With r2SCAN meta-GGA, we obtain for ZrSn2 [P6222] a volumetric mass density of 7.98 g/cc, an energy above the convex hull of competing phases of 7 meV per atom, an energy of cohesion of 4.47 eV per atom and a Fermi-level density of states of 0.43 per eV per atom.